| formula | space group | case | functional | remark | E_f [eV per atom] |
|---|---|---|---|---|---|
| MnCoSi2 | P21 | - | MACE-MPA-0 (machine-learned potential) | - | -0.5 |
| Sc3Ru4Sb | R-3m | - | SevenNet-0 (machine-learned potential) | - | -0.6 |
| LiRhSi2 | P4/nmm | - | SevenNet-l3i5 (machine-learned potential) | - | -0.4 |
| RbCuC2 | P4/mmm | - | r²SCAN+D3(BJ) | - | 0.2 |
| PdCu6Ge | P-6m2 | - | hybrid DFT (HSE06) | doubtful: it includes the strain energy of another functional's geometry | -0.1 |
| Cu3Au-type NbIr3 | - | - | DFT (PBEsol) | - | -0.6 |
| Sr2CoCuP2 | P-6m2 | - | DFT (PBEsol) | - | -0.8 |
| MgCdSn2O6 | R3 | - | MACE-MPA-0 (machine-learned potential) | - | -1.9 |
| PdAuCu3In | P3m1 | - | r²SCAN-L | doubtful: it includes the strain energy of another functional's geometry | -0.1 |
| WMnFeGa | P-43m | - | DFT (PBEsol) | - | -0.1 |
| Hg6Zn4Se2TeS7 | Pm | - | PET-OMat-S (machine-learned potential) | - | -0.3 |
| Li2PbGeS3Se | Cmm2 | Cm order with 44% unlike pairs | SCAN+rVV10 | doubtful: it includes the strain energy of another functional's geometry | -0.9 |
| Mg3SiO | Imma | - | DFT (PBEsol) | - | -1.1 |
| NaFeAs2O6 | R3 | - | DFT (PBEsol) | not the ground state | -1.3 |
| YPd5Ge2 | Immm | - | DFT (r2SCAN) | doubtful: it includes the strain energy of another functional's geometry | -0.7 |
| K3Ba6SbAs2O3 | C2/m | - | DFT (LDA) | doubtful: it includes the strain energy of another functional's geometry | -1.8 |